DFT results

| formula | symmetry | case | functional | remark | result |
|---|---|---|---|---|---|
| process AsO(OH)$_2$(g) + e⁻ → As(OH)$_2$(g) + O⁺(g) + 2e⁻ | - | - | r2SCAN-D4//ωB97X-D3(BJ) | not checked against measurements | thermochemical onset at 0 K 17.49 eV |
| the reaction Cu(acac)2* → Cu(acac)* + acac* on Al-terminated θ-CuAl2(001) precovered with 1.6 CH3CH(CH2)CH3 per nm² | - | 1.83 nm² cell, acac: acetylacetonate | harmonic transition-state theory on RPBE//rev-vdW-DF2 | the surface itself rearranges; counts from the reactant's rearranged layer; no saddle, as the path falls straight to the products; may be too fast, as any rise to the separated fragments isn't counted | log10(reaction probability per collision from the gas) at 300 °C, site blocking by the layer ignored 0.0 |
| elementary step CCHCHCCC* + * → CCHCHCC* + C* on Ru(10$\bar{1}$1) | - | - | rev-vdW-DF2 | this method missed its lab check | intrinsic activation energy of the surface step, from the adsorbed reactant 1.19 eV |
| zincblende GeSi | - | cobalt in an interstitial position (Co$_{\mathrm{i}}$) | HSE | a lower state may be missing; a further charge may be stable; this method missed its lab check | maximum stable charge state, q$_{max}$ 1 e; lower limit of the stable charge states 0.00 e |
| Gd-substituted polar orthorhombic Hf$_{0.5}$Zr$_{0.5}$O$_2$ with Gd on 6.25% of cation sites and 1.56% of the O sites vacant to compensate it | - | (111) film at -2% biaxial strain, one quasi-random Hf15Zr15Gd2O63 cell | r²SCAN | not checked against measurements | a 5.232 Å; unit-cell parameter b 5.039 Å; lattice constant c 5.090 Å |
| 1,3-dimethylimidazol-2-ylidene adsorbed on amorphous SiO2 with 2.1 OSiMe3 and 2.1 OH per nm² | - | coverage 0.69 per nm², intact | ωB97M-V//r2SCAN+rVV10 | not checked against measurements; distant slab atoms move, so it may depend on the cell's size; one small patch, and a learned potential made the glass; the surface is metastable, as it has a lower form; at best metastable, as a reacted form is lower in r2SCAN+rVV10; a bond of the surface opens | adsorption energy, defined as E(adsorbate/surface) − E(surface) − E(free adsorbate) -0.75 eV |
| V_Al on Al-terminated C15-Al$_2$Sc(111) | - | ideal cut, lowest-energy termination | r2SCAN + transition-state theory with r2SCAN vibrations | this method missed its lab check on pure metals' adatoms | lg D$_{defect}$ (D in cm²/s, 300 °C) -7.2; log10(δD_s / cm³ s⁻¹) at 100 °C, stoichiometric crystal -30.7; log10(δD_s / cm³ s⁻¹) at 300 °C, stoichiometric crystal -23.0; log10(δD_s / cm³ s⁻¹) at 400 °C, stoichiometric crystal -20.9 |
| the gas-phase ligand exchange Si(CH3)4 + BH3 → SiH(CH3)3 + BH2CH3 | - | - | ωB97X-D3(BJ) | - | distance between the newly bonded Si and H atoms in the first product 1.49 Å; Mayer bond index for the Si-H bond formed in the first product 0.94; q$_{Hirshfeld}$(Si) in product 1 0.36 e; B-C distance (new bond, second product) 1.56 Å; B-C Mayer BO (bond formed, product 2) 1.16; Hirshfeld charge of the boron atom in the second product 0.18 e |
| 4H-silicon carbide | #186 | sodium-on-carbon substitution (NaC), on the 2b site with 4 Si neighbours at a mean 1.88 Å | DD-RSH-CAM | a further charge may be stable | maximum stable charge state, q$_{max}$ 3 e; lower limit of the stable charge states -1 e |
| Al$_2$O$_3$ (amorphous, 7.2 surface OH per nm²) | - | O atom (bonded to O and Al of the surface; accepting an H bond from O) of adsorbed atomic O, coverage 0.90 per nm² | r2SCAN ΔSCF on r2SCAN+rVV10 geometries | not checked against measurements; one small patch, and a learned potential made the glass; the surface is metastable, as it has a lower form; at best metastable, as a reacted form is lower; a bond of the surface opens; less sure, as electrons probably drifted into a level that the hole pulls down | oxygen 1s core-electron binding energy shift (ΔCEBE) from O bonded to 2 H in gaseous H$_2$O -2.41 eV; final-state contribution to the O 1s core-level shift relative to O bonded to 2 H in gas-phase H$_2$O -3.46 eV |
| bond scission in CHCCHCHC* to give CHCCH* and CHC* on the N-terminated ε-TaN(10$\bar{1}$1) slab | - | - | harmonic transition-state theory on optB88-vdW//rev-vdW-DF2 | the same calculation in rev-vdW-DF2 missed its lab check on barriers; the barrier may be far too high, as the path may not begin at the reactant's lowest pose | log10 of the forward rate constant in s⁻¹ at 200 °C -1.9; log10 of the forward rate constant in s⁻¹ at 300 °C 0.7; log10 of the forward rate constant in s⁻¹ at 400 °C 2.5; base-10 logarithm of the per-site reverse rate constant in s⁻¹ at 300 °C and unit coverages -1.6 |
| organosilicate glass (SiCOH) with one methyl group to three Si (modelled as Si30C10O55H30) | - | one H2O molecule, at one cell's lowest site, centred 2.73 Å from the nearest atom of the undisturbed glass, closest contact H to O 2.15 Å, at rest | r2SCAN+rVV10 | the glass is a bond-switching model | overall charge on the molecule by Bader partitioning -0.02 e; max. bond length (molecule) 0.970 Å; maximum atomic displacement of the glass 0.40 Å; strain energy E$_{strain}$ of the host glass 0.04 eV |